First-principles data

Q: What does r2SCAN with half a core hole give for an O atom (neighbours Ga at 1.88 Å (which has 4 O), Ga at 1.90 Å (4 O), In at 2.24 Å (5 O), Zn at 2.45 Å (5 O)) in amorphous InGaZnO4 (cooled at 3 K/ps) (defect-free, quenched sample 1, 1 eV broadening, energy scale calibrated to ZnO's measured peak) (remark: such values missed their lab check; a learned potential made the glass)?
A: The onset of the O K-edge absorption (where the cross-section reaches 0.25 Mb) is 532.36 eV, the centroid of the O K-edge absorption (over 528 to 548 eV) is 538.91 eV, the peak energy of the O K-edge absorption (1st of 5 peaks) is 534.0 eV, the peak energy of the O K-edge absorption (2nd of 5 peaks) is 536.9 eV, the peak energy of the O K-edge absorption (3rd of 5 peaks) is 538.0 eV and the peak energy of the O K-edge absorption (4th of 5 peaks) is 542.3 eV.